HgZn3STe3 (R3m) by PET-MAD-S 1.6 (machine-learned potential) → Voigt–Reuss–Hill shear modulus 20.35 GPa, polycrystalline Young's modulus (Hill) 53.49 GPa, stiffness matrix element C11 75.23 GPa, stiffness matrix element C12 30.97 GPa, stiffness matrix element C13 32.16 GPa, stiffness matrix element C33 93.13 GPa
orthorhombic Mn2Rb3CsSb4 (Amm2) by MACE-MPA-0 (machine-learned potential) → Voigt–Reuss–Hill shear modulus 9.46 GPa, polycrystalline Young's modulus (Hill) 23.83 GPa, Poisson's ratio νH in the Hill approximation 0.260, longitudinal sound velocity vl (polycrystalline) 2.596 km s⁻¹, speed of sound (shear waves, polycrystal) 1.478 km s⁻¹, Debye temperature from elastic constants 145.7 K
monoclinic Sn3Pb2O8 (C2/m), on the lattice of Ca2Sn3O8 by DFT-PBEsol → Voigt–Reuss–Hill shear modulus 24.81 GPa, polycrystalline Young's modulus (Hill) 70.73 GPa, Poisson's ratio νH in the Hill approximation 0.425, longitudinal sound velocity vl (polycrystalline) 4.804 km s⁻¹, speed of sound (shear waves, polycrystal) 1.732 km s⁻¹
BaSr2CaTe4 (P2/m) by MACE-MPA-0 (machine-learned potential) → Voigt–Reuss–Hill shear modulus 21.65 GPa, polycrystalline Young's modulus (Hill) 53.74 GPa, Poisson's ratio νH in the Hill approximation 0.241, longitudinal sound velocity vl (polycrystalline) 3.684 km s⁻¹, speed of sound (shear waves, polycrystal) 2.152 km s⁻¹, Debye temperature from elastic constants 210.8 K